Calculated properties

- solid V(S2CNEt2)3, molecular crystal, space group P21/c, 4 formula units per primitive cell: rev-vdW-DF2 mean V-S bond length 2.434 Å, shortest intermolecular S-H contact 2.76 Å, shortest intermolecular C-H contact 2.69 Å, shortest intermolecular N-H contact 2.75 Å